platinum palladium nickel silicide Pt$_2$PdNiSi$_4$ [Pm, no. 6], (001) biaxial strain, ε = +1%; PBEsol; unit-cell parameter a: 5.495 Å; unit-cell parameter b: 3.544 Å; lattice parameter c: 5.830 Å; volumetric mass density: 9.764 g cm⁻³; average nearest-neighbor distance ⟨d$_{NN}$⟩: 2.374 Å; shortest Si–neighbor distance in the first coordination shell: 2.339 Å
ilmenite-type MgSnO$_3$ [R$\bar{3}$, no. 148], under 3 GPa pressure; PBEsol; volume: 11 Å^3/atom
Hf5SiN8 [R-3m]; HSE06@PBE; computed energy band gap: 2.2 eV
Os$_3$NiSb$_3$As$_5$ [Pm, no. 6], -3% equibiaxial strain in (001), other strain components zero; r2SCAN; density of electronic states g(E) within roughly 0.4 eV on either side of the Fermi level: 0.237 states/eV per atom
lead cadmium sulfide PbCd$_3$S$_4$ [R3m, no. 160]; PBEsol; heat of formation: -0.5 eV atom⁻¹
LiPd$_4$CuAl$_2$ intermetallic [R$\bar{3}$m, no. 166]; PBEsol; density of electronic states g(E) within roughly 0.2 eV on either side of the Fermi level: 0.412 states/eV per atom
tungsten titanium ruthenium oxide W$_2$TiRuO$_8$ [Cm, no. 8]; r2SCAN; heat of formation: -2.1 eV atom⁻¹
ordered AlP$_{0.25}$As$_{0.75}$ [P$\bar{4}$3m, no. 215], +1% [001] uniaxial strain; GW (G0W0 from PBE); computed energy band gap: 1.9 eV
Ba3Ge2 [P43212], on the lattice of Ba3Sn2; PBE+D3(BJ) (remark: doubtful: the gap is so narrow that the bands may be inverted); harmonic mean of the directional hole effective masses: 0.748 m_0
YAlO3 [I4/mcm]; MACE-MPA-0 (machine-learned potential) (remark: without LO-TO splitting); highest-frequency Γ mode without LO–TO splitting: 771 cm^-1
gaspéite (NiCO$_3$), spin-paired calculation; PBEsol+U (remark: doubtful: it includes the strain energy of another functional's geometry); total energy minus that of the run with ferromagnetic starting moments: 2261 meV per Ni atom
ZnSiN$_2$ [P3m1, no. 156]; PBEsol; electron effective mass m*: 0.21 m_0